PBE+D4+U gives the (010) surface of Mg4ZnO5 (Immm) (8.4 Å film) an ionization potential of 5.12 eV. SCAN gives Ge9Si11P (Cm) (middle pair) (remark: doubtful: it includes the strain energy of another functional's geometry) an interaction energy of the pair (negative for attraction) of 0.006 eV. LAK gives Re2Al (I4/mmm) a density of states within about 0.4 eV of the Fermi level of 0.421 states/eV per atom. PBEsol gives zinc at a substitutional site (ZnNi) in face-centered cubic nickel (substitution level 1/27) a lattice constant a of 3.472 Å, a mean distance from the doped site to its 12 nearest neighbours of 2.467 Å and a change in volume per atom of 0.663 %. PBEsol gives a (100)-oriented surface of CoCu2 (C2/m) (6.1 Å slab) a mean distance to the nearest neighbour of 2.471 Å, a distance between the film's outermost nuclei of 4.164 Å and a shortest distance between two atoms of 2.471 Å. PBEsol predicts that a (010)-oriented surface of potassium bisulfide (P21/m) (12.2 Å slab) has an electron affinity of 1.77 eV. r2SCAN gives InN2Sc (Pmmn) (remark: doubtful) a hole mass (harmonic mean over directions) of 0.585 m_e. PET-OMAD-S+D3(BJ) (machine-learned potential) gives MgZnI4 (P2/m) a volume of 29.8 Å³ per atom.